Computed values

Q: What does PET-OMat-S (machine-learned potential) give for the (010) surface of orthorhombic Cd4ZnS4Se in Imm2 (8.1 Å thin film)?
A: The surface energy per unit area is 0.32 J/m2.

Q: What does PET-OMAD-S (machine-learned potential) give for monoclinic Li4Si2Se5S in Cm?
A: The E_f is -0.89 eV atom⁻¹.

Q: What does DFT-r2SCAN give for cubic HfFe4Pd in F-43m?
A: The lattice constant a is 6.902 angstrom.

Q: What does MS-PBEl give for Sc8BiSbSe6 in Cmmm (remark: doubtful: it includes the strain energy of another functional's geometry)?
A: The E_f is -1.36 eV atom⁻¹.